{"compound": "alpha-aluminium oxide", "space_group": "R-3c", "system": "substitutional hafnium impurity at the aluminum site adjacent to a hydrogen interstitial, net spin 1 μB at charge +1 and 0 μB at charge 0", "method": "DFT-r2SCAN", "remark": "one charge is never the lowest (negative U); such values missed their lab check", "Franck–Condon shift dFC in charge state +1, from the geometry of charge state 0 [eV]": 1.60, "Huang–Rhys factor in charge state +1, starting from the geometry of charge state 0": 29, "accepting-mode phonon energy ħΩ for charge state +1, along the +1/0 configuration coordinate [meV]": 48, "Franck–Condon shift dFC in charge state 0, from the geometry of charge state +1 [eV]": 1.71, "Huang–Rhys factor in charge state 0, starting from the geometry of charge state +1": 30, "accepting-mode phonon energy ħΩ for charge state 0, along the +1/0 configuration coordinate [meV]": 50}
{"compound": "diamond cubic Si", "space_group": "Fd-3m", "system": "C on Si's site next to interstitial Cl, net spin 0 μB at charge +1 and 1 μB at charge 0", "method": "DD-r2SCAN", "remark": "such values missed their lab check", "Franck–Condon shift dFC in charge state +1, from the geometry of charge state 0 [eV]": 0.22, "Huang–Rhys factor in charge state +1, starting from the geometry of charge state 0": 7.8, "accepting-mode phonon energy ħΩ for charge state +1, along the +1/0 configuration coordinate [meV]": 29, "accepting-mode phonon energy ħΩ for charge state 0, along the +1/0 configuration coordinate [meV]": 24, "spectral width of the emission at T = 0 K (h⁺ capture, initial q = 0) [eV]": 0.18}